DFT results

Within r2SCAN+rVV10 with HSE06 band edges, barium hexafluorostannate (01$\bar{1}$2) (R$\bar{3}$) covered by InGaAs$_{2}$(100) (P$\bar{4}$m2) [zincblende (110)] is found to have a VBO (InGaAs$_{2}$ relative to BaSnF$_{6}$) of 6.17 eV and a CBO (InGaAs$_{2}$ relative to BaSnF$_{6}$) of -1.02 eV. Within r2SCAN+rVV10 with HSE06 band edges, KPrS$_{2}$(10$\bar{1}$4) (R$\bar{3}$m) covered by InGaP$_{2}$(112) (P$\bar{4}$m2) [zincblende (110)] (remark: 4f levels left out) is found to have a VBO (InGaP$_{2}$ relative to KPrS$_{2}$) of 1.15 eV and a CBO (InGaP$_{2}$ relative to KPrS$_{2}$) of -0.14 eV. I-42d MgGeP2(110) on P-4m2 Si3Ge(112) [diamond structure (110)] was studied in r2SCAN+rVV10 (remark: not checked against measurements), where its VBO (MgGeP$_{2}$ relative to Si$_{3}$Ge) equals -0.92 eV and its CBO (MgGeP$_{2}$ relative to Si$_{3}$Ge) equals 0.30 eV. CdZnTe$_{2}$(100) (P$\bar{4}$m2) [zincblende (110)] covered by cadmium telluride (110) (F$\bar{4}$3m) was studied in r2SCAN+rVV10 (remark: not checked against measurements), where its VBO (CdTe relative to CdZnTe$_{2}$) equals -0.09 eV and its CBO (CdTe relative to CdZnTe$_{2}$) equals -0.28 eV. alumina(11$\bar{2}$3) (R$\bar{3}$c) covered by boron nitride (100) (F$\bar{4}$3m) was studied in r2SCAN+rVV10 with HSE06 band edges, where its VBO (BN relative to Al$_{2}$O$_{3}$) equals 2.81 eV and its CBO (BN relative to Al$_{2}$O$_{3}$) equals 0.41 eV. Within r2SCAN+rVV10 with HSE06 band edges, LSO(10$\bar{1}$) (C2/c) covered by platinum dioxide (110) (Pnnm) is found to have a VBO (PtO$_{2}$ relative to Lu$_{2}$SiO$_{5}$) of 1.17 eV and a CBO (PtO$_{2}$ relative to Lu$_{2}$SiO$_{5}$) of -3.23 eV. Within r2SCAN+rVV10 with dielectric-dependent hybrid r2SCAN band edges, AlInP$_{2}$(112) (P$\bar{4}$m2) [zincblende (110)] covered by cadmium tin phosphide (110) (I$\bar{4}$2d), coincidence cell 3 (remark: not checked against measurements) is found to have a VBO (CdSnP$_{2}$ relative to AlInP$_{2}$) of 0.36 eV and a CBO (CdSnP$_{2}$ relative to AlInP$_{2}$) of -0.72 eV. CaMg$_{2}$As$_{2}$(0001) (P$\bar{3}$m1) covered by tantalum pentoxide (100) (C2/c) was studied in r2SCAN+rVV10 with HSE06 band edges, where its VBO (Ta$_{2}$O$_{5}$ relative to CaMg$_{2}$As$_{2}$) equals -3.91 eV and its CBO (Ta$_{2}$O$_{5}$ relative to CaMg$_{2}$As$_{2}$) equals -1.06 eV. lead fluoride (110) (Fm$\bar{3}$m) covered by neodymium oxytelluride (103) (I4/mmm) was studied in r2SCAN+rVV10 with HSE06 band edges (remark: 4f levels left out), where its VBO (Nd$_{2}$O$_{2}$Te relative to PbF$_{2}$) equals 3.40 eV. Ba$_{2}$OTe(001) (P4/nmm) covered by Ca$_{4}$Bi$_{2}$O(001) (I4/mmm) was studied in r2SCAN+rVV10 with HSE06 band edges, where its VBO (Ca$_{4}$Bi$_{2}$O relative to Ba$_{2}$OTe) equals 2.05 eV and its CBO (Ca$_{4}$Bi$_{2}$O relative to Ba$_{2}$OTe) equals 0.56 eV. silica(001) (I$\bar{4}$2d) covered by Ga$_{2}$AsP(001) (P$\bar{4}$m2) [zincblende (100)] was studied in r2SCAN+rVV10 with HSE06 band edges, where its VBO (Ga$_{2}$AsP relative to SiO$_{2}$) equals 4.10 eV and its CBO (Ga$_{2}$AsP relative to SiO$_{2}$) equals -1.96 eV. silver aluminum sulfide (101) (I$\bar{4}$2d) covered by strontium bromide (001) (P4/n) was studied in r2SCAN+rVV10 with HSE06 band edges, where its VBO (SrBr$_{2}$ relative to AgAlS$_{2}$) equals -1.04 eV and its CBO (SrBr$_{2}$ relative to AgAlS$_{2}$) equals 1.28 eV. Cc BiScO3(010) on F-43m BeS(110) was studied in r2SCAN+rVV10 with HSE06 band edges, where its VBO (BiScO$_{3}$ relative to BeS) equals -1.11 eV and its CBO (BiScO$_{3}$ relative to BeS) equals -1.60 eV. aluminum phosphate (0001) (P3$_{1}$21) covered by selenium(10$\bar{1}$0) (P3$_{1}$21) was studied in r2SCAN+rVV10 with HSE06 band edges, where its VBO (Se relative to AlPO$_{4}$) equals 2.03 eV and its CBO (Se relative to AlPO$_{4}$) equals -4.24 eV. Fm-3m BaO(100) on Cmce Bi2TeO6(010) was studied in r2SCAN+rVV10 with HSE06 band edges, where its VBO (BaO relative to Bi$_{2}$TeO$_{6}$) equals 0.96 eV and its CBO (BaO relative to Bi$_{2}$TeO$_{6}$) equals 1.23 eV. Within r2SCAN+rVV10 with HSE06 band edges, In$_{6}$WO$_{12}$(0001) (R$\bar{3}$) covered by potassium hexafluorosilicate (111) (Fm$\bar{3}$m) is found to have a VBO (K$_{2}$SiF$_{6}$ relative to In$_{6}$WO$_{12}$) of -2.14 eV and a CBO (K$_{2}$SiF$_{6}$ relative to In$_{6}$WO$_{12}$) of 4.34 eV.